{"formula": "amorphous HfO2 on amorphous InGaZnO4", "case": "In atom (bonded to 5 O at 2.09 to 2.21 Å; 2.5 Å from the defect's centre; 3.7 Å into the amorphous InGaZnO4 from the interface) at interstitial H (charge +1; 5.8 Å into the amorphous InGaZnO4 from the interface) in a stack", "xc": "HSE06 ΔSCF", "remark": "atoms' shifts narrowly missed their lab check; one small model of the interface; includes a wider rearrangement of the stack", "defect-induced shift in the In 3d binding energy of the same atom [eV]": 0.38}
{"formula": "CuAuSn", "sg": "I4/mmm", "xc": "r2SCAN + spin-orbit coupling + Boltzmann transport", "remark": "the same calculation in r2SCAN missed its lab check", "phonon-limited electrical resistivity along a at 673 K [μΩ-cm]": 22.9, "ρ_c(673 K), phonon-limited [μΩ-cm]": 40.9, "direction-averaged phonon-limited resistivity at 673 K [μΩ-cm]": 26.9}
{"formula": "isolated neutral Rb–Zr atom pair", "case": "lowest state found, referenced to the free atoms", "xc": "scalar-relativistic CCSD(T)", "remark": "not checked against measurements", "two-body interaction energy at 2.6 Å separation [eV]": 0.427, "two-body interaction energy at 2.8 Å separation [eV]": 0.047, "two-body interaction energy at 3 Å separation [eV]": -0.185}
{"formula": "bare Pt(111)", "case": "reaction MoO2Cl2 → MoO2Cl* + Cl* at a full inhibitor layer of aniline (bound by aniline → aniline*; 1.8 per nm²), 1.67 nm² cell, gas at 10 Pa", "xc": "transition-state theory on r2SCAN+rVV10", "remark": "not checked against measurements; an unconfirmed saddle; the product can fall back, so it assumes a further step that takes 1 s; with estimated vibrations", "log10(net TOF / s⁻¹) at 250 °C, without competing reactions": 3.7, "log10(net TOF / s⁻¹) at 400 °C, without competing reactions": 0.5, "log10(net TOF / s⁻¹) at 550 °C, without competing reactions": -1.9}